First-principles data

## ZrHfGeSiO8 (space group I-4, tetragonal)
DFT (PBEsol) results
electron effective mass: 1.56 m0

## NiFe2 (space group P-3m1, trigonal), (0001) surface, 9.7 Å film
MACE-MPA-0 (machine-learned potential) results
specific surface energy: 2.58 J m-2